First-principles data

Compound	Space group	Functional	Remark	Energy relative to the trigonal prismatic (2H) structure [meV/atom]
hexagonal Se2W	#186	LDA (VWN)	doubtful: it includes the strain energy of another functional's geometry	6.71
3R-MoTe2	-	rVV10	-	2.82